Computed values

C19H38O7 (P1) / HSE / theoretical Eg^dir: 6.29 eV / theoretical fundamental gap including spin–orbit effects: 6.29 eV
CsPaB2O6 (Pmn21) / r²SCAN / average Cs Bader charge: 0.91 e / average Pa Bader charge: 3.08 e / average B Bader charge: 2.42 e / average O Bader charge: -1.47 e
Ag5Al2 (P-1) / r²SCAN / 4d-projected local density of states at the Fermi level per eV per silver atom: 0.045 / 3p-projected local density of states at the Fermi level per eV per aluminum atom: 0.40
SrNi2RhGa4 (R-3m) / r²SCAN / unscreened free-electron (Drude) plasma energy: 4.34 eV / lowest bare plasma energy over all polarisations: 2.10 eV / energy of the lowest-lying plasmon: 13.67 eV / negative of the ratio of the real to the imaginary part of the permittivity at 633 nm: 0.35 / solar absorptivity of the opaque material: 44 % / fraction of daylight transmitted by a 10-nm-thick film: 37 %
SnPdBa (P2_1/c) / r²SCAN / Sn 5p electron count per atom (filled states): 3.3 / centre of gravity of the occupied Sn 5p states with respect to the Fermi energy: -2.07 eV
Zn3AuSc2 (Pmm2) / r²SCAN / average Sc Bader charge: 1.58 e / average Au Bader charge: -1.49 e / average Zn Bader charge: -0.56 e
Ni2Sc5As (I4/mcm) / r²SCAN / 3d-projected local density of states at the Fermi level per eV per scandium atom: 0.59 / 3d-projected local density of states at the Fermi level per eV per nickel atom: 0.18 / 4s-projected local density of states at the Fermi level per eV per arsenic atom: 0.011 / 4p-projected local density of states at the Fermi level per eV per arsenic atom: 0.053
ScTlFr2F6 (Fm-3m) / r²SCAN / electric field gradient Vzz at Fr: 0.00 ×10²¹ V/m² / electric field gradient Vzz at Tl: 0.00 ×10²¹ V/m² / electric field gradient Vzz at Sc: 0.00 ×10²¹ V/m² / electric field gradient Vzz at F: 2.56 ×10²¹ V/m² / F-site field-gradient asymmetry parameter: 0.00
Cs2K4Fe2O5 (C2/m) / r2SCAN+U / hole effective mass at 16° from the c axis: 10 m₀ / effective mass of holes at 16° to the bc-plane normal: 19 m₀ / mh* (∥ b): 31 m₀
Rb2Bi2Se3O9F2 (Cm) / r²SCAN / electric field gradient Vzz at F: 6.86 ×10²¹ V/m² / F-site field-gradient asymmetry parameter: 0.07
Pt2YSi2 (P4/nmm) / r²SCAN / Fermi-level density of states g(EF) in the presence of SOC: 0.44 per eV per atom / binding energy per atom relative to free atoms (SOC included): 5.89 eV atom⁻¹
InCo3Ti2 (P-3m1) / r²SCAN / average Ti Bader charge: 1.35 e / average Co Bader charge: -0.91 e / average In Bader charge: 0.02 e
CuPd4Mg2Sb (R-3m) / r²SCAN / unscreened free-electron (Drude) plasma energy: 4.97 eV / lowest bare plasma energy over all polarisations: 3.68 eV / energy of the lowest-lying plasmon: 14.75 eV / negative of the ratio of the real to the imaginary part of the permittivity at 633 nm: 0.53 / solar absorptivity of the opaque material: 37 % / fraction of daylight transmitted by a 10-nm-thick film: 38 %
Sc6SnSb2Se3 (C2/m) / r²SCAN / Sb 5s electron count per atom (filled states): 1.6 / centre of gravity of the occupied Sb 5s states with respect to the Fermi energy: -10.01 eV / Sb 5p electron count per atom (filled states): 4.0 / centre of gravity of the occupied Sb 5p states with respect to the Fermi energy: -3.03 eV / Se 4p electron count per atom (filled states): 4.8 / centre of gravity of the occupied Se 4p states with respect to the Fermi energy: -4.95 eV
OsSi2 (Cmce) / r²SCAN / elastic stiffness constant C11: 339 GPa / elastic stiffness constant C12: 148 GPa / elastic stiffness constant C13: 124 GPa / elastic stiffness constant C22: 434 GPa / elastic stiffness constant C23: 137 GPa / elastic stiffness constant C33: 411 GPa
Sr2AgSi2 (C2/m) / r²SCAN / nearest-neighbour spacing d(Si–Si): 2.32 Å / minimum Ag–Si interatomic distance: 2.62 Å / minimum Sr–Si interatomic distance: 3.21 Å / minimum Sr–Ag interatomic distance: 3.26 Å